Calculated properties

elementary step CHCHCHCHCHCH* + O* → CHCHCHCHCHC* + OH* on Rh(111) by optB88-vdW//rev-vdW-DF2 (remark: not checked against measurements) → reaction energy at infinite separation of the adsorbed species 0.17 eV
the reaction CHCHCHCHCH* → CHCHCH* + C2H2* on Si-terminated MnP-type RhSi(011) (axes b < a < c) by harmonic transition-state theory on r²SCAN+rVV10//rev-vdW-DF2 (remark: the same calculation in rev-vdW-DF2 missed its lab check on barriers) → log₁₀ of the forward rate constant k_f (s⁻¹) at 200 °C -0.6, log₁₀ of the forward rate constant k_f (s⁻¹) at 300 °C 1.9, log₁₀ of the forward rate constant k_f (s⁻¹) at 400 °C 3.6, base-10 logarithm of the per-site reverse rate constant in s⁻¹ at 300 °C and unit coverages 0.1